ordered Mg2RhSn0.5Ge0.5 (space group P-6m2) / r2SCAN / wavelength (dip in reflectance) 390 nm / reflectance (dip in reflectance) 35 %